Simulation summary

| Compound | System | Method | Remark | X-ray absorption peak energy E_p (O K edge, 5th of 5 peaks) [eV] |
|---|---|---|---|---|
| amorphous In-Zn oxide (In:Zn = 2:1) | O atom (neighbours Zn at 2.03 Å (which has 4 O), Zn at 2.08 Å (4 O), In at 2.09 Å (5 O), In at 2.17 Å (5 O); 3.36 Å from the defect) at an O vacancy (charge +2; the missing O was bonded to 3 In; nearest metals In at 2.0 Å, In at 2.3 Å, Zn at 3.3 Å, In at 3.3 Å and In at 3.6 Å), 1 eV broadening, energy scale calibrated to ZnO's measured peak | r2SCAN with a full core hole | such values missed their lab check; a learned potential made the glass; the structure isn't a minimum in HSE06; includes a lasting rearrangement of the glass | 546.2 |
| amorphous ternary oxide containing indium and gallium in a mole ratio of 3 to 1 | O atom (neighbours In at 2.06 Å (which has 5 O), In at 2.14 Å (5 O), In at 2.14 Å (5 O)), defect-free, melt-quenched sample 8, broadened by 1 eV, energy scale aligned to the experimental peak of ZnO | r2SCAN with half a core hole | such values missed their lab check; a learned potential made the glass | 546.2 |
| amorphous mixed oxide of indium, gallium and zinc in the atomic proportions 2:3:1 | O atom (neighbours Zn at 1.96 Å (which has 4 O), In at 2.02 Å (4 O), In at 2.08 Å (5 O)), defect-free, melt-quenched sample 7, broadened by 1 eV, energy scale aligned to the experimental peak of ZnO | r2SCAN with half a core hole | such values missed their lab check; a learned potential made the glass | 546.5 |
| amorphous ternary oxide containing gallium and zinc in a mole ratio of 5 to 1 | O atom (neighbours Ga at 1.84 Å (which has 4 O), Zn at 2.04 Å (3 O), Zn at 2.06 Å (4 O), Zn at 2.10 Å (5 O); 2.65 Å from the defect) at an O vacancy (charge 0; the missing O was bonded to 1 Ga and 2 Zn; nearest metals Ga at 1.5 Å, Zn at 1.6 Å, Zn at 2.5 Å, Ga at 3.2 Å and Ga at 3.5 Å), smeared by 1 eV, energy axis anchored to the peak position measured for ZnO | LAK with a full core hole on r2SCAN geometries | such values missed their lab check; a learned potential made the glass | 546.4 |